Calculated properties

RbCo2F6 (space group C2/m) | r2SCAN+U | formation energy: -2.43 eV atom⁻¹
SrScBi₂ (space group R3̄m) | r2SCAN+rVV10 | formation energy: -0.86 eV atom⁻¹
zinc monoarsenide (space group P1̄) | DFT-r2SCAN | formation energy: -0.18 eV atom⁻¹
ZrRhIrAl (space group F4̄3m) | DFT-r2SCAN | formation energy: -1.00 eV atom⁻¹
CrAm₃N₅ (space group I4/mcm) | DFT-r2SCAN | formation energy: -1.13 eV atom⁻¹
Li₃Ho₂YTe₆ (space group C2/m) | r2SCAN+rVV10 | formation energy: -1.52 eV atom⁻¹
LaNiOs (space group Imma) | DFT-r2SCAN | formation energy: -0.20 eV atom⁻¹
Y₃NS₂ (space group Immm) | DFT-r2SCAN | formation energy: -2.10 eV atom⁻¹
ErTm5N6 (space group C2/m) | DFT-r2SCAN | formation energy: -2.12 eV atom⁻¹
BiCdIrO₆ (space group P3̄1c) | DFT-r2SCAN | formation energy: -0.97 eV atom⁻¹
Fr₃TcO₄ (space group Pmn2₁) | r2SCAN+rVV10 | formation energy: -1.67 eV atom⁻¹
MgGeIrO₆ (space group P3̄1c) | DFT-r2SCAN | formation energy: -1.56 eV atom⁻¹
Nb₂Co₂In (space group P4/mbm) | DFT-r2SCAN | formation energy: -0.10 eV atom⁻¹
Nb2NiPt9 (space group P4/mmm) | DFT-r2SCAN | formation energy: -0.52 eV atom⁻¹
CdBrCl (space group P3m1) | r2SCAN+rVV10 | formation energy: -1.23 eV atom⁻¹
Ce3Ni2Sn7 (space group Cmmm) | DFT-r2SCAN | formation energy: -0.61 eV atom⁻¹
Pd₂Se₃ (space group R3̄c) | DFT-r2SCAN | formation energy: -0.29 eV atom⁻¹
MgCo₆As₄ (space group P6̄m2) | DFT-r2SCAN | formation energy: -0.18 eV atom⁻¹
La4Co3MnO12 (space group P-1) | r2SCAN+U | formation energy: -2.69 eV atom⁻¹
Cu₂InVS₄ (space group Ama2) | DFT-r2SCAN | formation energy: -0.67 eV atom⁻¹
Rb2TlCuF6 (space group Fm-3m) | DFT-r2SCAN | formation energy: -2.35 eV atom⁻¹
Cs₃Ag₂CaBr₉ (space group P3̄m1) | r2SCAN+rVV10 | formation energy: -1.45 eV atom⁻¹
Ag₄IBr₃ (space group Pmn2₁) | r2SCAN+rVV10 | formation energy: -0.33 eV atom⁻¹
Au₂RhIn (space group P4/mmm) | DFT-r2SCAN | formation energy: -0.24 eV atom⁻¹